First-principles data

compound & space group & system & functional & lattice thermal conductivity within one 100 nm grain (a) [W/(m K)] & lattice thermal conductivity within one 100 nm grain (b) [W/(m K)] & lattice thermal conductivity within one 100 nm grain (c) [W/(m K)] \\
\hline
tetragonal ordered Mg$_{0.5}$Cd$_{0.5}$Se & P$\bar{4}$m2 & temp. 300 K & r2SCAN+rVV10 & 4.2 & 4.2 & 2.9 \\
monoclinic ordered AgIn$_{0.5}$Ga$_{0.5}$TeSe & C2 & temp. 300 K & r2SCAN+rVV10 & 0.55 & 0.44 & 0.51 \\
FeIn2Se4 & I-42m & at 300 K & r2SCAN+rVV10 & 3.1 & 3.1 & 2.8 \\
triclinic MgGa$_2$TeSe$_3$ & P1 & temp. 600 K & r2SCAN+rVV10 & 1.6 & 1.7 & 2.3 \\
Mg3TeSe2 & Cc & at 300 K & r2SCAN+rVV10 & 4.9 & 4.2 & 5.1 \\
tetragonal BaSrCa$_2$Sb$_2$O & I4mm & temp. 600 K & r2SCAN+rVV10 & 1.9 & 1.9 & 0.59 \\
tetragonal MgBeSn$_2$As$_4$ & I$\bar{4}$ & temp. 300 K & r2SCAN+rVV10 & 6.3 & 6.3 & 5.3 \\
monoclinic bismuth scandate & C2/c & temp. 300 K & r²SCAN & 2.1 & 1.9 & 1.8 \\
rhombohedral ZnPtF$_6$ & R$\bar{3}$ & temp. 300 K & r²SCAN & 4.6 & 4.6 & 6.3 \\
monoclinic zinc metasilicate pyroxene & - & temp. 600 K & r²SCAN & 1.4 & 1.2 & 3.2 \\
okayamalite (Ca$_2$SiB$_2$O$_7$) & - & temp. 300 K & r²SCAN & 7.0 & 7.0 & 5.4 \\
trigonal Sr$_2$H$_3$I & P$\bar{3}$m1 & temp. 300 K & r²SCAN & 1.8 & 1.8 & 1.6 \\